Ca1 Ir1 Mg2 [Cmcm], under biaxial strain of -1% in the (001) plane by PET-OMAD-S (machine-learned potential) -> E(ε) − E(0) 1.318 meV per atom, ⟨σ_∥⟩ (tension positive) -0.979 GPa
Li2 O6 Si1 W1 [R3] by DFT-PBEsol -> electron band mass 1.30 mₑ